First-principles data

Q: What does TASK give for Sn_In-F complex near the a-HfO₂/a-In₂O₃ interface (3.0 Å into the a-In₂O₃ from interface 1) (remark: one site in one model; shallow levels aren't counted)?
A: The stable charge with the Fermi level at the VBM of amorphous In2O3 is 2 e and the stable charge with the Fermi level at the CBM of amorphous In2O3 is 0.00 e.